{"compound": "TiGeO4", "space_group": "I-4m2", "system": "(100) surface, 5.6 Å film", "method": "LDA", "computed smallest direct gap [eV]": 2.267}
{"compound": "Cu2Pd4AuSn", "space_group": "Amm2", "method": "PET-MAD-S 1.6 (machine-learned potential)", "shear modulus (Hill average) [GPa]": 35.50, "Young's modulus (Hill average) [GPa]": 98.07, "highest zone-centre vibration of the computed cell [cm⁻¹]": 203.1, "energy of mixing from Cu6AuSn and Pd6AuSn in the P-6m2 structure [meV/atom]": -79.10, "Poisson's ratio (Hill average)": 0.382, "longitudinal speed of sound in a polycrystal [km/s]": 3.946}
{"compound": "Sc2CoNiGa10", "space_group": "P4/mmm", "system": "neutral Ga vacancy (next to 8 Ga and 4 Sc), 28-atom cell", "method": "TM", "density of states within about 0.4 eV of the Fermi level [states/eV per atom]": 0.353}
{"compound": "OsTlOCl4", "space_group": "C2/m", "method": "LDA", "density of states within about 0.2 eV of the Fermi level [states/eV per atom]": 0.431}
{"compound": "TiWB2", "space_group": "Amm2", "system": "neutral W-on-Ti antisite defect (WTi), 28-atom cell", "method": "PBEsol", "density of states within about 0.4 eV of the Fermi level [states/eV per atom]": 0.274}
{"compound": "TiRh3", "system": "(111)-cut slab, about 13 Å thick, with Zn for the outermost Rh", "method": "HSE06", "work function [eV]": 4.67}
{"compound": "beta-B3Si", "system": "Tl-for-Si substitution (TlSi) (site 1 of 2), 1 in 16", "method": "PBEsol", "remark": "doubtful: the cell isn't fully relaxed", "substitution energy [eV]": 2.82}
{"compound": "Ni3RuCo4Si3Ge", "space_group": "Pm", "method": "r2SCAN", "density of states within about 0.4 eV of the Fermi level [states/eV per atom]": 0.515, "spin polarisation near the Fermi level [%]": -27.78, "largest spin moment on one atom [μB]": 1.355, "energy of mixing from Ru4Co4Si3Ge and Ni4Co4Si3Ge in the Pm structure [meV/atom]": -20.78}
{"compound": "Si2C", "space_group": "Cm", "system": "S-for-C substitution (SC) (site 1 of 4), 1 in 12", "method": "r2SCAN", "substitution energy [eV]": 1.32}
{"compound": "ordered TaW0.5Mo0.5", "space_group": "Fm-3m", "system": "vanadium-for-Mo substitution, 1 in 8", "method": "HSE06", "density of states within about 0.4 eV of the Fermi level [states/eV per atom]": 0.693}
{"compound": "Mg3Ga", "space_group": "Pm-3m", "system": "(111) surface, 10.0 Å film", "method": "PBEsol", "computed band gap [eV]": 0.00}
{"compound": "Mo3VS4Se4", "space_group": "Imm2", "system": "W-for-Mo substitution (W_Mo) (next to 4 S and 2 Se), 1 in 6", "method": "r2SCAN", "remark": "doubtful: it includes the strain energy of another functional's geometry", "substitution energy [eV]": 0.26}